Computed values

In experiments on CaZn5 (P6/mmm), the formation enthalpy is -138.1 kJ/mol, or -0.2386 eV/atom (ξ).
Task: estimate the SevenNet-l3i5 (machine-learned potential) result for CaZn<sub>5</sub> in P6/mmm.
Answer: formation enthalpy -0.2 eV/atom

Q: What does DFT-PBEsol give for Sr<sub>2</sub>CaSn<sub>3</sub>O<sub>9</sub> in P4/mmm (pressurized to 4.5 GPa)?
A: The electron effective mass is 0.22 m_0.

Q: What does optB88-vdW give for CrVS4 in P2/m (-4.5% biaxial strain in the (001) plane)?
A: The magnetization M is 0.0 μB per atom.

Q: What does HSE06@PBE give for ordered Ga<sub>0.75</sub>Al<sub>0.25</sub>Sb in P3m1?
A: The computed E<sub>g</sub>^dir is 0.719 eV.

Q: What does HSE06@PBE give for KSnAs in P63mc?
A: The computed E<sub>g</sub>^dir is 0.840 eV.

Task: estimate the HSE06@PBE result for PbGeO2 in Cmc21.
Answer: computed E<sub>g</sub> 2.4 eV

Q: What does PET-OMat-S+D3(BJ) (machine-learned potential) give for WSSe in P-3m1 (+2.4% biaxial strain in the (0001) plane, other dimensions held)?
A: The energy relative to the unstrained structure is 16.77 meV atom⁻¹ and the average in-plane stress (tensile positive) is 5.700 GPa.

Task: estimate the DFT-PBEsol result for V2Co3Cu3 in C2/m (-4.5% uniaxial strain along [001], other dimensions held).
Answer: N(E) within ~0.2 eV of E<sub>F</sub> 0.604 states/eV per atom

Task: estimate the vdW-DF-C09 result for Hg4SnSe4Te in R3m (remark: doubtful).
Answer: N(E) within ~0.2 eV of E<sub>F</sub> 0.220 states/eV per atom

Task: estimate the MACE-MPA-0 (machine-learned potential) result for HfZrTaO6 in P3m1.
Answer: C<sub>44</sub> 161.2 GPa

Task: estimate the DFT-PBEsol result for AlLa in Pm-3m.
Answer: N(E) within ~0.2 eV of E<sub>F</sub> 0.451 states/eV per atom, mean magnitude of the group velocity on the Fermi surface 4.079 10⁵ m/s, G<sub>H</sub> 32.56 GPa, Young's modulus (Voigt–Reuss–Hill average) 81.51 GPa, C<sub>11</sub> 75.03 GPa and C<sub>12</sub> 44.52 GPa

Q: What does WC give for tetragonal SrZrO3 in I4/mcm (remark: doubtful: it includes the strain energy of another functional's geometry)?
A: The energy relative to the Pm-3m phase is -40.96 meV atom⁻¹.

Q: What does RPBE give for MnSnO<sub>4</sub> in Cmmm?
A: The maximum spin magnetic moment on a single atom is 2.727 Bohr magnetons.

Measurements on unstrained CdSe (P63mc) find a band gap of 1.75 eV (298 K).
Task: estimate the DFT-HSE06 result for wurtzite cadmium selenide ((0001) plane strained biaxially by -2.4%).
Answer: computed E<sub>g</sub> 1.1 eV

Task: estimate the DFT (LDA) result for In3GaAsBi3 in Pmm2 (remark: doubtful: it includes the strain energy of another functional's geometry).
Answer: formation enthalpy 0.0 eV/atom

Q: What does DFT-PBEsol give for Pd2Ni2SnSi3 in Pm?
A: The N(E) within ~0.2 eV of E<sub>F</sub> is 0.279 states/eV per atom.

Task: estimate the PET-OMat-S (machine-learned potential) result for Li<sub>8</sub>WO<sub>6</sub> in R-3.
Answer: volume per atom 9 Å^3/atom

Q: What does DFT (LDA) give for MoSSe in P6<sub>3</sub>mc (+1.6% [1-100] uniaxial strain, lateral dimensions fixed)?
A: The directionally averaged hole effective mass (harmonic mean) is 0.768 m_0, the energy relative to the unstrained structure is 2.749 meV atom⁻¹ and the uniaxial normal stress (compression negative) is 3.342 GPa.

Task: estimate the SevenNet-l3i5 (machine-learned potential) result for ZrTaNb<sub>2</sub>N<sub>4</sub> in P3m1 ((0001) plane strained biaxially by -2.4%).
Answer: energy relative to the unstrained structure 25.65 meV atom⁻¹ and average in-plane stress (tensile positive) -16.61 GPa

Task: estimate the MACE-MPA-0 (machine-learned potential) result for Ta<sub>3</sub>Mo<sub>2</sub>CrN<sub>6</sub> in P3m1 (biaxially strained by +1% in the (0001) plane, cell otherwise fixed).
Answer: energy relative to the unstrained structure 4.983 meV atom⁻¹ and average in-plane stress (tensile positive) 7.528 GPa

Task: estimate the DFT-PBEsol result for Sb<sub>2</sub>WO<sub>6</sub> in Aea2 ((010) plane strained biaxially by +3%) (remark: doubtful).
Answer: electron effective mass 1.34 m_0

Task: estimate the PET-OMat-S (machine-learned potential) result for LaZn<sub>2</sub> in P6/mmm (strained +0.75% in shear between [1-100] and [0001]) (remark: without LO-TO splitting).
Answer: highest-frequency Γ mode without LO–TO splitting 159 cm^-1

Q: What does PET-OMat-S+D3(BJ) (machine-learned potential) give for trigonal Cd3SSeTe in P3m1, No. 156 (remark: without LO-TO splitting)?
A: The highest-frequency Γ mode without LO–TO splitting is 281 cm^-1.

Q: What does DFT-PBE give for Ba3GeO5 in I4/mcm?
A: The volume per atom is 18 Å^3/atom.